B2GP-PLYP-D3(BJ)//ωB97X-D3(BJ) run on gas-phase dissociative ionization e⁻ + Mo(PhEt)(CO)3 → Mo(PhEt)(CO)2 + CO⁺ + 2 e⁻, PhEt: ethylbenzene (remark: not checked against measurements) finished: thermochemical threshold energy at 0 K = 16.39 eV
transition-state theory on r2SCAN+rVV10 run on bare W(110) slab, WCl5 adsorbed on a full inhibitor layer of aniline (bound by aniline → C6H6N* + ½ H2; 2.0 per nm²), less one molecule per cell,, cell footprint 1.48 nm² (remark: not checked against measurements; with estimated vibrations) finished: Arrhenius activation energy of molecular desorption (400 °C) = 6.43 eV, log10 of the prefactor of molecular desorption in s⁻¹ (400 °C) = 17.6, log10 of the rate constant of molecular desorption in s⁻¹ (250 °C) = -44.4, log10 of the rate constant of molecular desorption in s⁻¹ (400 °C) = -30.6, log10 of the rate constant of molecular desorption in s⁻¹ (550 °C) = -21.8
r2SCAN+rVV10 run on bare Mo(110), reaction OMe* → O* + CH3* (ligand's decomposition on a metal; following MeOH → OMe* + H), 1.12 nm² cell (remark: a structure isn't fully relaxed) finished: activation barrier = 1.28 eV, reverse barrier = 2.85 eV
PBE0-D3(BJ)/SMD//B3LYP-D4 run on aqueous cleavage of the Si-O bond of SiH-O at a corner of the cage Si4O6, whose other corners bear H (a cluster model of hydrogen silsesquioxane) by water (helped by H3PO4), 3 additional explicit water molecules, 1 M etchant, associative pathway, not the lowest path found (remark: this method missed its lab check) finished: Gibbs energy barrier at 25 °C (largest rise from the reactants or any minimum reached first) = 47.2 kJ/mol
r2SCAN+rVV10 run on monoclinic Hf0.5Zr0.5O2 (P21/c) alloyed with Te at 3.12% of the metal sites, fully relaxed, single Zr16Hf15TeO64 SQS finished: monoclinic angle = 99.2 degrees, volume per cation site = 34.88 Å³
PBE0-D3(BJ)//ωB97X-D3(BJ) run on gas-phase dissociative ionization e⁻ + Cu(nacnac)(PH3) → Cu(nacnac) + PH3⁺ + 2 e⁻, nacnac: N,N'-dimethyl-2,4-pentanediiminato (remark: not checked against measurements) finished: thermochemical threshold energy at 0 K = 10.87 eV
B3LYP-D4/C-PCM run on second intermediate in the aqueous cleavage of the Si-Si bond of Si(SiH3)F2-SiH3 (a cluster model of silicon) by HF2⁻, 3 further explicit waters, etchant at 1 mol/L, associative path; at this point: adduct finished: Si-Si distance (bond to the leaving group) = 2.418 Å
transition-state theory on optB88-vdW//r2SCAN+rVV10 run on a-Al2O3 (7.2 OH/nm²), reaction O-H* + MoO2Cl2 → O-MoO2Cl* + HCl at a full inhibitor layer of CF3COOH (bound by CF3COOH + OH* → C2O2F3* + H2O; 3.6 per nm²), supercell area 1.11 nm², p_gas = 10 Pa (remark: not checked against measurements; an unconfirmed saddle; one patch of a glass that a learned potential made; the slab has a lower form; with estimated vibrations) finished: Arrhenius activation energy of the reaction from the adsorbed state (400 °C) = 1.47 eV, log10 of the rate constant of the reaction from the adsorbed state in s⁻¹ (400 °C) = 2.2, log10 of the reaction probability per collision (400 °C) = -9.6
LDA on r2SCAN+rVV10 geometries run on Sc_Al–V_N pair at the 180° (21-30) DW in wurtzite-phase AlN, IDB* model, kink interval 2½ cells, step mechanism: kink motion, charge: +1, sites: (0.333, 0.667, 0) and (0.333, 0.667, -0.5) in nonpolar parent cell coordinates, wall area per defect: 82 Å² (remark: not checked against measurements) finished: barrier for the same area of wall without the defect = 0.976 eV
optB88-vdW//rev-vdW-DF2 run on reaction cymene* + O* → cyclo[C(CH(CH3)2)CHCHC(CH2)CHCH]* + OH* on Ru(0001), cymene: p-cymene (remark: the same calculation in rev-vdW-DF2 missed its lab check) finished: activation barrier from the separately adsorbed reactants = 1.34 eV
ωB97M-V/SMD//B3LYP-D4 run on the third transition state in the aqueous cleavage of the Si-O bond of Si(OSi(OH)3)F2-OSi(OH)3 (a cluster model of SiO2) by HF, 3 further explicit waters, etchant at 1 mol/L, associative path; at this point: Si-O breaks finished: Si-O Wiberg bond order (bond to the leaving group) = 0.23, intrinsic atomic orbital charge on the central Si = 2.08 e, intrinsic atomic orbital charge on the leaving O = -0.88 e
PBE0-D3(BJ) run on gaseous Ge(OMe)2 finished: shortest Ge-O distance (centre to ligand) = 1.767 Å, longest Ge-O distance (centre to ligand) = 1.793 Å, intrinsic atomic orbital charge on the central Ge = 0.82 e, Bader charge on the central Ge = 1.27 e
HSE06 run on ferroelectric LN (R3c), arsenic substituting for oxygen (As_{O}) finished: distance from the As atom to its nearest neighbour, O (charge +3) = 1.84 Å, displacement of the As atom from the lattice site (charge +3) = 1.34 Å, distance from the As atom to its nearest neighbour, O (charge +1) = 1.91 Å, displacement of the As atom from the lattice site (charge +1) = 0.74 Å, distance from the As atom to its nearest neighbour, Li (charge -1) = 2.34 Å, displacement of the As atom from the lattice site (charge -1) = 0.60 Å
B2GP-PLYP-D3(BJ)//ωB97X-D3(BJ) run on the gas-phase dissociative ionization e⁻ + cyclohexanone → C6H9O (SMILES O=C1[CH]CCCC1) + H⁺ + 2 e⁻ (remark: this method's mean absolute error is over its lab check's limit) finished: thermochemical threshold energy at 0 K = 17.39 eV
TASK on r2SCAN geometries run on 3C polytype of SiC (F-43m) in which antimony substitutes for 0.926% of the carbon atoms (4.5×10²⁰ dopants per cm³), neutral dopants in a periodic supercell, undoped r2SCAN lattice parameters, without SOC (remark: the same calculation in HSE06 missed its lab check) finished: optical effective mass (undoped host with as many electrons in rigid bands) = 0.308 m_e, unscreened plasma energy (undoped host with as many electrons in rigid bands) = 1.42 eV
transition-state theory on rev-vdW-DF2//r2SCAN+rVV10 run on Si0.5Ge0.5(100), with OH on each dimer's Si and H on its Ge, on alternate sides of the row, reaction Ge-H* + aniline → Ge-NHPh* + H2, supercell area 1.22 nm², p_gas = 10 Pa (remark: this method missed its lab check on sticking probabilities; one random arrangement of the alloy; with estimated vibrations) finished: log10 of the net rate per site in s⁻¹, ignoring competing reactions (150 °C) = -12.8, log10 of the net rate per site in s⁻¹, ignoring competing reactions (250 °C) = -10.6, log10 of the net rate per site in s⁻¹, ignoring competing reactions (350 °C) = -9.1, log10 of the net rate per site in s⁻¹, ignoring competing reactions (450 °C) = -8.1